First-principles data

With r2SCAN, we obtain for calcium nickel zinc germanide (Ca₂Ni₄ZnGe₃) in P4̄m2 a K0 of 106 GPa.
With r2SCAN, we obtain for intermetallic La₅Ni₄ in C2/m a K0 of 40 GPa.
Calculations on strontium gold sulfide (SrAu₂S₄) in I4₁/a with r2SCAN yield a K0 of 59 GPa.
Calculations on yttrium platinum sulfide (Y₆PtS₅) in C2/m with r2SCAN yield a K0 of 85 GPa.
Calculations on intermetallic Mg₄Pd₃Cu in R3̄m with r2SCAN yield a K0 of 96 GPa.
With r2SCAN, we obtain for CsCl-type LuPd in Pm3̄m a K0 of 110 GPa.
With r2SCAN+rVV10, we obtain for calcium yttrium telluride (CaY₂Te₄) in Imma a K0 of 38 GPa.
Calculations on intermetallic Hf₃Ru₄Sn in Pmmm with r2SCAN yield a K0 of 211 GPa.
With r2SCAN, we obtain for La2AgIn3 in Cm a K0 of 59 GPa.
Calculations on lanthanum platinum silicide (La₄Pt₃Si) in Pmm2 with r2SCAN yield a K0 of 82 GPa.
With r2SCAN, we obtain for copper palladium fluoride (Cu₂PdF₆) in C2/c a K0 of 26 GPa.
Calculations on NiPdO in P4/mmm with r2SCAN yield a K0 of 168 GPa.